compound & space group & case & measured & theory & remark & result \\
\hline
monoclinic MnVO4 (manganese vanadium oxide) & Pc & - & - & r²SCAN+U & - & magnetization M 0.67 μ_B/atom \\
cubic TiVC2 (titanium vanadium carbide) & Fd-3m & - & - & derived from the RPA on formation and cohesion (on PBEsol's orbitals) & - & RPA heat of formation per unit mass 2.243 kJ/g \\
trigonal LaFe2O6 (lanthanum iron oxide) & P-31m & - & - & r²SCAN & - & largest atom-resolved magnetic moment 2.39 μB; μ0M 0.11 T; lowest energy among non-FM spin configurations, referenced to FM -46 meV per magnetic atom \\
monoclinic TlSiTe2 & P21/c & - & - & r²SCAN & - & volume 37.0 Å3/atom \\
MnCoPt2Al2 & P4/mmm & - & - & r²SCAN & - & theoretical electronic band gap 0.00 eV \\
cubic strontium hexafluorotitanate & Fm-3m & - & - & r²SCAN0 & - & magnetization M 0.00 μ_B/atom \\
hexagonal YbZnGe (ytterbium zinc germanide) & P63/mmc & - & - & r²SCAN & - & bulk elastic modulus 60 GPa \\
triclinic LiMnVO5 (lithium manganese vanadium oxide) & P-1 & - & - & GGA-PBEsol & - & E_form -2.11 eV atom⁻¹ \\
Cs3Ag3Sb2 & R-3m & temperature: 600, doping: 20 & - & a constant relaxation time in r²SCAN with spin-orbit coupling & - & constant-relaxation-time thermoelectric power for 10²⁰ electrons/cm³ at 600 K -196 uV/K; p-type Seebeck coefficient S (CRTA, p = 10²⁰ cm⁻³, T = 600 K) 301 uV/K \\
CsK2P & F-43m & - & - & r²SCAN+rVV10 & - & magnetization M 0.00 μ_B/atom \\
Lu2TiO5 & C2/c & - & - & GGA-PBE & - & E_form -3.31 eV atom⁻¹ \\
CsZnGaF6 & Imma & - & - & GGA-PBE & - & volume 16.1 Å3/atom \\
CuS & Fm-3m & - & CuS (covellite, P63/mmc): formation enthalpy = -53.1 kJ/mol (298.15 K) & GGA-PBE & - & E_form -0.08 eV atom⁻¹ \\
YNiAlB & Cmcm & - & - & r²SCAN & - & volume 14.5 Å3/atom \\
2H-tungsten disulfide & P63/mmc & - & density = 7.5 g/cm³ (C7) & rev-vdW-DF2 & - & theoretical density 7.61 g/cm³; formation energy ΔEcp relative to the most competing phases -893 meV per atom \\
g-carbon nitride & P-6m2 & - & - & HSE & - & theoretical electronic band gap 2.97 eV \\
orthorhombic NiMn2Cl6 (nickel manganese chloride) & Pnnm & - & - & r²SCAN+U & - & largest atom-resolved magnetic moment 4.47 μB; μ0M 0.00 T; lowest energy among non-FM spin configurations, referenced to FM -39.2 meV per magnetic atom \\
layered LiVO2 & - & - & - & r²SCAN+rVV10 & - & volume 8.7 Å3/atom \\
Rb2SrHfO4 & P2/c & - & - & HSE & - & theoretical minimum direct energy gap 5.12 eV \\
tetragonal TlAg5Se3 (thallium silver selenide) & P4/mbm & - & - & r²SCAN+rVV10 & - & theoretical density 8.44 g/cm³; E_coh 3.10 eV atom⁻¹; total DOS at the Fermi energy 0.057 per eV per atom \\
antiperovskite Ca3BiN & Pm-3m & - & - & GGA-PBE & - & E_form -1.02 eV atom⁻¹ \\
SrLuCuTe3 & Cmcm & - & - & r²SCAN & - & E_form -1.36 eV atom⁻¹ \\
cubic intermetallic CoBe2Al & Fm-3m & - & - & r²SCAN & the magnetic order is undecided & largest atom-resolved magnetic moment 0.40 μB; μ0M 0.00 T; absolute DOS spin polarization at EF 0.0 %; lowest energy among non-FM spin configurations, referenced to FM -2.3 meV per magnetic atom \\
orthorhombic MgIn2Zr2S8 (magnesium indium zirconium sulfide) & Imm2 & - & - & r²SCAN & - & theoretical density 3.77 g/cm³; E_coh 4.54 eV atom⁻¹ \\